Computed values

We ran HSE06 on interstitial H in non-crystalline In-Ga oxide of metal ratio In:Ga = 1:1 (Fermi level at the conduction band minimum, against ½H2) (remark: a learned potential made the glass; the activation energy is too high, to judge by measurements) and found that its σ(E_f,min + Em,LR) over samples, q = +1 is 0.13 eV.